Calculated properties

| Compound | Space group | Case | Functional | Remark | Result |
|---|---|---|---|---|---|
| NiAl | Pm-3m | Pt_Al | DFT (PBEsol) | not checked against measurements | defect formation energy relative to the lowest-energy Pt site at the Ni-rich limit where a native defect becomes spontaneous 0.00 eV; defect formation energy relative to the lowest-energy Pt site at the Al-rich limit where a native defect becomes spontaneous 1.97 eV; formation energy relative to the most stable Pt site, at the midpoint of the chemical potential range 0.97 eV |
| ZrSi2 | Cmcm | Pt_Si, Si 4c site with nearest-neighbor Si at 2.60 Å | DFT (r2SCAN) | not checked against measurements | defect formation energy relative to the lowest-energy Pt site at the Zr-rich limit where a native defect becomes spontaneous 0.00 eV; defect formation energy relative to the lowest-energy Pt site at the Si-rich limit where a native defect becomes spontaneous 0.79 eV; formation energy relative to the most stable Pt site, at the midpoint of the chemical potential range 0.00 eV |
| TaSi2 | P6222 | Pt on Ta's site | DFT (r2SCAN) | not checked against measurements | defect formation energy relative to the lowest-energy Pt site at the Ta-rich limit where a native defect becomes spontaneous 3.54 eV; defect formation energy relative to the lowest-energy Pt site at the Si-rich limit where a native defect becomes spontaneous 0.00 eV; formation energy relative to the most stable Pt site, at the midpoint of the chemical potential range 0.42 eV |
| Mo3Si | Pm-3n | Pt_Si | RPBE | not checked against measurements | defect formation energy relative to the lowest-energy Pt site at the Mo-rich limit where a native defect becomes spontaneous 0.00 eV; defect formation energy relative to the lowest-energy Pt site at the Si-rich limit where a native defect becomes spontaneous 0.81 eV; formation energy relative to the most stable Pt site, at the midpoint of the chemical potential range 0.00 eV |
| WSi2 | I4/mmm | Pt_Si | DFT (PBEsol) | not checked against measurements | defect formation energy relative to the lowest-energy Pt site at the W-rich limit where a native defect becomes spontaneous 0.00 eV; defect formation energy relative to the lowest-energy Pt site at the Si-rich limit where a native defect becomes spontaneous 4.03 eV; formation energy relative to the most stable Pt site, at the midpoint of the chemical potential range 0.08 eV |
| RuAl | Pm-3m | Pt_Ru | DFT (r2SCAN) | not checked against measurements | defect formation energy relative to the lowest-energy Pt site at the Ru-rich limit where a native defect becomes spontaneous 0.00 eV; defect formation energy relative to the lowest-energy Pt site at the Al-rich limit where a native defect becomes spontaneous 0.00 eV; formation energy relative to the most stable Pt site, at the midpoint of the chemical potential range 0.00 eV |
| TiSi | Pnma | Pt_Ti | DFT (PBEsol) | not checked against measurements | defect formation energy relative to the lowest-energy Pt site at the Ti-rich limit where a native defect becomes spontaneous 4.12 eV; defect formation energy relative to the lowest-energy Pt site at the Si-rich limit where a native defect becomes spontaneous 0.00 eV; formation energy relative to the most stable Pt site, at the midpoint of the chemical potential range 0.79 eV |
| VSi2 | P6222 | Pt_V | DFT (PBEsol) | not checked against measurements | defect formation energy relative to the lowest-energy Pt site at the V-rich limit where a native defect becomes spontaneous 1.32 eV; defect formation energy relative to the lowest-energy Pt site at the Si-rich limit where a native defect becomes spontaneous 0.00 eV; formation energy relative to the most stable Pt site, at the midpoint of the chemical potential range 0.00 eV |